DFT results

DFT (PBEsol) predicts that diffusion of Ti along the Σ11 (332)[1-10] symmetric tilt GB in fcc Al (remark: the same calculation in r2SCAN missed its lab check) has a segregation energy from its most stable site in bulk Al (negative if bound) of -0.04 eV.